Computed values

## HfZr3N4 in No. 164, P-3m1 atomic arrangement with 25% mixed pairs
rSCAN results
remark: doubtful: it includes the strain energy of another functional's geometry
energy relative to the P-6m2 ordering: 0.044 meV per atom

## Mo2SSe3 in No. 164, P-3m1 atomic arrangement with 20% mixed pairs
DFT (LDA) results
remark: doubtful: it includes the strain energy of another functional's geometry
energy relative to the P-6m2 ordering: -0.864 meV per atom

## GeHfO4 in P63mc, P3m1 order with 100% unlike pairs
r2SCAN+rVV10 results
energy relative to the P-6m2 ordering: -17.18 meV per atom

## TaNbC2 in No. 44
DFT (LDA) results
remark: doubtful: it includes the strain energy of another functional's geometry
energy relative to the P-6m2 ordering: -0.483 meV per atom

## HfAl in No. 51
DFT-PBE results
remark: doubtful: it includes the strain energy of another functional's geometry
energy relative to the P-6m2 ordering: -104.2 meV per atom

## 2H-WSSe in No. 186
SevenNet-l3i5+D3(BJ) (machine-learned potential) results
energy relative to the P-6m2 ordering: 3.168 meV per atom

## HfZrN2 in No. 59
PBE+rVV10L results
remark: doubtful: it includes the strain energy of another functional's geometry
energy relative to the P-6m2 ordering: -1.413 meV per atom

## Mg3ZnO4 in No. 164, P-3m1 atomic arrangement with 50% mixed pairs
SevenNet-l3i5+D3(BJ) (machine-learned potential) results
energy relative to the P-6m2 ordering: -0.144 meV per atom